Computed values

PBEsol predicts that trigonal ordered Sn0.375Ge0.25Si0.375 (space group #156) has a volume of 26 Å^3/atom.